Computed values

Q: What does r2SCAN meta-GGA give for ScAu3 (space group I4/mmm)?
A: The permittivity at 633 nm (ε1) is -2.3 and the permittivity at 633 nm (ε2) is 11.

Q: What does r2SCAN meta-GGA give for YNi6Ge4 (space group P-6m2)?
A: The permittivity at 633 nm (ε1) is 0.21 and the permittivity at 633 nm (ε2) is 20.

Q: What does r2SCAN meta-GGA give for KHg2 (space group Imma)?
A: The permittivity at 633 nm (ε1) is 2.4 and the permittivity at 633 nm (ε2) is 3.8.

Q: What does r2SCAN+rVV10 give for Y6GaTe3Se2 (space group C2/m)?
A: The permittivity at 633 nm (ε1) is 2.1 and the permittivity at 633 nm (ε2) is 7.1.